First-principles data

hafnon (HfSiO4), N incorporated on the O sublattice adjacent to the O vacancy, charge +2, spin 1/2, about Cs symmetry, nucleus: N with 1 Si at 1.77 Å and 2 Hf at 2.20 to 2.26 Å, part of the defect and with the most spin | DD-PBE0 on HSE06 geometries | isotropic part of the nitrogen-14 hyperfine tensor: 26.4 MHz | ¹⁴N dipolar HFCC A_dip (A∥ = A_iso + 2A_dip): 39.6 MHz | ¹⁴N nuclear quadrupole coupling constant: 5.31 MHz | spin-up minus spin-down electron count in the atom's Voronoi cell: 0.874 electrons
amorphous InGaZnO4, O atom (bonded to 1 In and 2 Zn; 3.64 Å from the defect) at an O vacancy holding one H (charge -1; as H on metal; the missing O was bonded to 2 Ga and 2 Zn; nearest metals Zn at 2.0 Å, Ga at 2.0 Å, Zn at 2.0 Å, Ga at 2.4 Å and Zn at 3.3 Å) | LAK on r2SCAN geometries (remark: such values missed their lab check; a learned potential made the glass; metals trap two of the electrons, and in HSE06 such forms are almost never as stable as charge +1) | C_Q(¹⁷O): 4.86 MHz
Si-I, Zr interstitial, total magnetization (μB): 3 for q = +1, 2 for q = 0 | HSE06 (remark: the spin is unsure; from an extrapolated curve; such barriers missed their lab check, and real ones can be far lower) | classical thermal barrier for electron capture from the 1D configuration-coordinate model, starting charge state +1: 0.22 eV
gas-phase dissociation MoCl2(NCMe)2⁻ → MoCl2(NCMe)⁻ + MeCN, NCMe: acetonitrile | ωB97M-V//ωB97X-D3(BJ) (remark: not checked against measurements; far from the other functionals; a ground state's spin is unsure; the ion is at best metastable) | energy of dissociation at 0 K: -0.88 eV
CoSi [P2_13], unsupported (100) film with a thickness of 1.1 nm, made, 20 atomic layers thick, Co/Si termination on both sides, each cut 0.87 Å above the adjacent Co/Si layer, ordered F adsorption on the top side at a coverage of 5.2 atoms/nm² | r²SCAN (remark: not checked against measurements; magnetic here, unlike the bulk, perhaps spuriously) | adsorption energy per F atom relative to ½ F2 (negative = bound, no ZPE): -3.92 eV
amorphous SiO2 functionalized with 4.1 Si-CH3 groups per square nanometer, reaction HfCl4 → HfCl3* + Cl* (opening one of the surface's Si-O bonds), at a gas pressure of 10 Pa, in a 1.45 nm² simulation cell | transition-state theory on HSE06-D3(BJ)//r2SCAN+rVV10 (remark: r2SCAN+rVV10 missed its lab check on sticking probabilities; an unconfirmed saddle; may include the release of crowding strain; one patch of a glass that a learned potential made; the slab may have a lower form; with estimated vibrations) | log10 of the site-normalised net rate (s⁻¹) at 150 °C, parallel reactions not considered: -11.7 | log10 of the site-normalised net rate (s⁻¹) at 250 °C, parallel reactions not considered: -9.4 | log10 of the site-normalised net rate (s⁻¹) at 350 °C, parallel reactions not considered: -7.8 | log10 of the site-normalised net rate (s⁻¹) at 450 °C, parallel reactions not considered: -6.7
wurtzite AlN with 8.33% Ca and 8.33% Ti on the cation sublattice, (0001) film, 0% biaxial strain, one Al40Ca4Ti4N48 SQS | r2SCAN+rVV10 | density ρ: 3.311 g/cm3 | effective polar phonon frequency perpendicular to the c axis: 624 cm-1 | effective polar optical phonon frequency parallel to the c axis: 547 cm-1
amorphous In-Ga-Zn-O (In:Ga:Zn = 1:3:2), O atom (bonded to 1 In, 1 Ga and 1 Zn; 2.89 Å from the defect) at interstitial H (charge +1; as a hydroxyl; nearest metals Zn at 2.5 Å, In at 2.5 Å, Ga at 2.5 Å, Zn at 2.6 Å and In at 2.7 Å) | LAK on r2SCAN geometries (remark: such values missed their lab check; a learned potential made the glass) | C_Q(¹⁷O): 5.19 MHz